Compound  Space group  System  Functional  Cell volume per atom [Å3/atom]
FeRuCo₃Ni₃  P4̄m2  -2% uniaxial strain along [100]  GGA-PBE  11.4